First-principles data

## CaH$_{4}$CdO$_{4}$ (space group P2/m)
PBE+D3(BJ) results
lattice constant a: 4.699 angstrom
lattice parameter b: 3.574 angstrom
cell parameter along the c axis: 6.144 angstrom
crystallographic density D$_{x}$: 3.549 g/cm3
average nearest-neighbor distance: 1.248 angstrom
interaxial angle β in the conventional cell: 90.69 deg

## Al$_{6}$NbTi (space group C2/m)
DFT-PBEsol results
lattice constant a: 9.391 angstrom
lattice parameter b: 3.815 angstrom
cell parameter along the c axis: 7.637 angstrom
interaxial angle β in the conventional cell: 114.1 deg

## MoW$_{2}$Si$_{6}$ (space group C2/m)
DFT-r2SCAN results
lattice constant a: 8.443 angstrom
lattice parameter b: 3.206 angstrom
cell parameter along the c axis: 9.634 angstrom

## wurtzite magnesium telluride, biaxially strained by -0.5% in the (0001) plane
DFT-PBE results
lattice constant a: 4.585 angstrom
cell parameter along the c axis: 7.530 angstrom
lab value: unstrained MgTe (wurtzite, P63mc): a = 4.52, c = 7.33 Å